Simulation summary

PBE predicts that Y3NiAlS7 (P6_3, no. 173) (+1% biaxial strain in the (0001) plane) (remark: doubtful) has a calculated electronic band gap of 0.0 eV.

PW91 predicts that ordered In0.5Ga0.5P0.5As0.5 (Pm, no. 6) has a calculated electronic band gap of 0.3 eV.

HSE03 predicts that Ag3CuI4 (P-43m, no. 215) (+0.8% biaxial strain in the (110) plane) has a calculated electronic band gap of 2.2 eV.

rVV10 gives Al2NI (P-6m2, no. 187) (on the lattice of Ga2NI) a calculated electronic band gap of 0.0 eV.